[transition-state theory on r²SCAN+rVV10] amorphous Al2O3 with 7.2 OH per nm², reaction [C6H5N]H* + AlMe3 → [C6H5N]AlMe2* + CH4 (AlMe3 = trimethylaluminium) at a full inhibitor layer of aniline (bound by aniline + OH* → C6H6N* + H2O; 4.5 per nm²), less one molecule per cell,, 1.11 nm² cell, gas at 10 Pa (remark: not checked against measurements; one patch of a glass that a learned potential made; the slab has a lower form; with estimated vibrations): Arrhenius activation energy at 250 °C, relative to the adsorbed state = 0.88 eV, log10(A / s⁻¹) for the reaction from the adsorbed state at 250 °C = 9.2, log10 of the surface reaction rate constant relative to the adsorbed state, k in s⁻¹, T = 250 °C = 0.7, log10(k_−1/s⁻¹) for the reverse step at 250 °C = 0.1, log10 γ (γ = reaction probability per collision) at 250 °C = -6.5
[transition-state theory on rev-vdW-DF2//r²SCAN+rVV10] disordered RuO2 adlayer on Ru(0001) with surface OH coverage of 3.8 per nm² (model of native RuOx on Ru), reaction [C4H12NSi]* + Ru(tmm)(CO)3 → [C4H12NSi]Ru(tmm)(CO)2* + CO (Ru(tmm)(CO)3 = tricarbonyl(trimethylenemethane)ruthenium) at a full inhibitor layer of bis(dimethylamino)dimethylsilane (bound by SiMe2(NMe2)2 + H* → SiC4H12N* + C2H7N; 1.9 per nm²), 1.57 nm² surface unit cell, gas-phase pressure of 10 Pa (remark: not checked against measurements; an unconfirmed saddle; its electronic state is in doubt; one patch of a glass that a learned potential made; with estimated vibrations): Arrhenius activation energy at 250 °C, relative to the adsorbed state = 1.96 eV, log10 of the surface reaction rate constant relative to the adsorbed state, k in s⁻¹, T = 250 °C = -6.4, log10(k_−1/s⁻¹) for the reverse step at 250 °C = 6.2, log10 γ (γ = reaction probability per collision) at 250 °C = -20.6
[transition-state theory on r²SCAN+rVV10] Mo(110) (clean surface), reaction MoO2Cl2 → MoO2Cl* + Cl* at a full inhibitor layer of pyrrole (bound by pyrrole → C4H4N* + ½ H2; 4.6 per nm²), less one molecule per cell,, 1.54 nm² surface unit cell, gas-phase pressure of 10 Pa (remark: not checked against measurements; from a constrained structure, not a true saddle; the inhibitors move aside, over an unknown barrier; with estimated vibrations): Arrhenius activation energy at 400 °C, relative to the adsorbed state = 2.21 eV, log10(A / s⁻¹) for the reaction from the adsorbed state at 400 °C = 13.2, log10 of the surface reaction rate constant relative to the adsorbed state, k in s⁻¹, T = 400 °C = -3.3, log10(k_−1/s⁻¹) for the reverse step at 400 °C = 12.0, log10 of the forward turnover frequency in s⁻¹ at 400 °C, neglecting the reverse reaction = -3.3
[transition-state theory on optB88-vdW//r²SCAN+rVV10] 4H-SiC(0001) slab with every top-layer silicon atom terminated by one hydrogen atom, reaction Si-H* + SiMe3(NMe2) → Si-SiMe3* + HNMe2 (SiMe3(NMe2) = (dimethylamino)trimethylsilane), 0.98 nm² surface unit cell, gas-phase pressure of 10 Pa (remark: r2SCAN+rVV10 missed its lab check on sticking probabilities; on the hexagonally stacked one of this polytype's two terraces): Arrhenius activation energy at 250 °C, relative to the adsorbed state = 2.83 eV, log10 of the surface reaction rate constant relative to the adsorbed state, k in s⁻¹, T = 250 °C = -17.3, log10(k_−1/s⁻¹) for the reverse step at 250 °C = -6.7, log10 γ (γ = reaction probability per collision) at 250 °C = -29.3
[transition-state theory on optB88-vdW//r²SCAN+rVV10] amorphous SiO2 surface with an OH density of 4.1 nm⁻², reaction O-H* + Ta(NMe2)5 → O-Ta(NMe2)4* + HNMe2 (Ta(NMe2)5 = pentakis(dimethylamido)tantalum) at a full inhibitor layer of bis(dimethylamino)dimethylsilane (bound by SiMe2(NMe2)2 + H* → SiC4H12N* + C2H7N; 2.1 per nm²), 1.45 nm² surface unit cell, gas-phase pressure of 10 Pa (remark: not checked against measurements; an unconfirmed saddle; one patch of a glass that a learned potential made; the slab has a lower form; with estimated vibrations): Arrhenius activation energy at 250 °C, relative to the adsorbed state = 1.36 eV, log10 of the surface reaction rate constant relative to the adsorbed state, k in s⁻¹, T = 250 °C = -3.2, log10(k_−1/s⁻¹) for the reverse step at 250 °C = 10.2, log10 γ (γ = reaction probability per collision) at 250 °C = -12.9
[transition-state theory on optB88-vdW//r²SCAN+rVV10] W(110) (clean surface), reaction Ru(EtCp)2 → C14H17Ru* + H* (by C-H scission; Ru(EtCp)2 = bis(ethylcyclopentadienyl)ruthenium) at a full inhibitor layer of pyridine (bound by pyridine → C5H4N* + ½ H2; 4.7 per nm²), 1.48 nm² surface unit cell, gas-phase pressure of 10 Pa (remark: not checked against measurements; the inhibitors move aside, over an unknown barrier; with estimated vibrations): Arrhenius activation energy at 250 °C, relative to the adsorbed state = 1.92 eV, log10 of the surface reaction rate constant relative to the adsorbed state, k in s⁻¹, T = 250 °C = -5.9, log10(k_−1/s⁻¹) for the reverse step at 250 °C = 7.3, log10 γ (γ = reaction probability per collision) at 250 °C = -16.6
[transition-state theory on ωB97M-V//r²SCAN+rVV10] a-Si3N4 slab terminated by NH2 (4.3 nm⁻²) and NH (4.3 nm⁻²), reaction N-H* + Hf(OiPr)4 → N-Hf(OiPr)3* + iPrOH (Hf(OiPr)4 = tetraisopropoxohafnium), 2.33 nm² surface unit cell, gas-phase pressure of 10 Pa (remark: r2SCAN+rVV10 missed its lab check on sticking probabilities; its edge-sharing tetrahedra may be unusually reactive; one patch of a glass that a learned potential made; the slab has a lower form): Arrhenius activation energy at 250 °C, relative to the adsorbed state = 0.97 eV, log10 of the surface reaction rate constant relative to the adsorbed state, k in s⁻¹, T = 250 °C = 4.0, log10(k_−1/s⁻¹) for the reverse step at 250 °C = 11.7, log10 γ (γ = reaction probability per collision) at 250 °C = 0.0
[transition-state theory on rev-vdW-DF2//r²SCAN+rVV10] Ru(0001) (clean surface), reaction Ru(EtCp)(dmpd) → C14H19Ru* + H* (by C-H scission; Ru(EtCp)(dmpd) = (2,4-dimethylpentadienyl)(ethylcyclopentadienyl)ruthenium), 1.01 nm² surface unit cell, gas-phase pressure of 10 Pa (remark: this method missed its lab check on sticking probabilities; a lower path may exist; crowded by its periodic images; the adsorbed molecule has a nearly broken bond): Arrhenius activation energy at 250 °C, relative to the adsorbed state = 1.58 eV, log10 of the surface reaction rate constant relative to the adsorbed state, k in s⁻¹, T = 250 °C = -0.6
[transition-state theory on r²SCAN+rVV10] Co(0001) (clean surface), reaction Ru(EtCp)2 → C14H17Ru* + H* (by C-H scission; Ru(EtCp)2 = bis(ethylcyclopentadienyl)ruthenium) at a full inhibitor layer of butanethiol (bound by BuSH → C4H9S* + ½ H2; 6.1 per nm²), 1.47 nm² surface unit cell, gas-phase pressure of 10 Pa (remark: not checked against measurements; a surface atom is drawn up, over an unknown barrier; from a constrained structure, not a true saddle; with estimated vibrations): Arrhenius activation energy at 250 °C, relative to the adsorbed state = 4.71 eV, log10(A / s⁻¹) for the reaction from the adsorbed state at 250 °C = 13.1, log10 of the surface reaction rate constant relative to the adsorbed state, k in s⁻¹, T = 250 °C = -32.3, log10 γ (γ = reaction probability per collision) at 250 °C = -46.8
[transition-state theory on r²SCAN+rVV10] amorphous TiO2 with 4.1 OH per nm², carrying the product of Ru(dmbd)(CO)3 → Ru(dmbd)(CO)2* + CO, reaction Ru(dmbd)(CO)2* + H2 → Ru(dmbd)(CO)2(H2) (which leaves the surface), 1.46 nm² cell, gas at 10 Pa (remark: not checked against measurements; one patch of a glass that a learned potential made): Arrhenius activation energy at 250 °C, relative to the adsorbed state = 0.63 eV, log10(A / s⁻¹) for the reaction from the adsorbed state at 250 °C = 12.9, log10 of the surface reaction rate constant relative to the adsorbed state, k in s⁻¹, T = 250 °C = 6.8, log10(k_−1/s⁻¹) for the reverse step at 250 °C = 8.8, Arrhenius-form activation energy for release of the gaseous product from the surface at 250 °C = 0.68 eV, log10 of the prefactor of desorption of the gaseous product in s⁻¹ at 250 °C = 18.0
[transition-state theory on optB88-vdW//r²SCAN+rVV10] amorphous HfO2 surface with an OH density of 6.7 nm⁻², reaction Hf(NMe2)4 → HfC8H24N4(H)* (in which the surface's O-H bond parts, with what it took from the surface in brackets; Hf(NMe2)4 = tetrakis(dimethylamido)hafnium) at a full inhibitor layer of (diethylamino)trimethylsilane (bound by SiMe3(NEt2) + H* → SiC3H9* + C4H11N; 2.5 per nm²), 1.19 nm² surface unit cell, gas-phase pressure of 10 Pa (remark: not checked against measurements; one patch of a glass that a learned potential made; with estimated vibrations): Arrhenius activation energy at 250 °C, relative to the adsorbed state = 0.31 eV, log10 of the surface reaction rate constant relative to the adsorbed state, k in s⁻¹, T = 250 °C = 8.0, log10 of the forward turnover frequency in s⁻¹ at 250 °C, neglecting the reverse reaction = 0.8
[transition-state theory on rev-vdW-DF2//r²SCAN+rVV10] OH-covered Cu2O(100) (5.6 bridging OH per nm²), a model for native Cu oxide, reaction OH* + BuPO3H2 → O2P(OH)Bu* + H2O (BuPO3H2 = butylphosphonic acid), 1.43 nm² surface unit cell, gas-phase pressure of 10 Pa (remark: this method missed its lab check on sticking probabilities): Arrhenius activation energy at 250 °C, relative to the adsorbed state = 0.40 eV, log10 of the surface reaction rate constant relative to the adsorbed state, k in s⁻¹, T = 250 °C = 9.1, log10 γ (γ = reaction probability per collision) at 250 °C = 0.0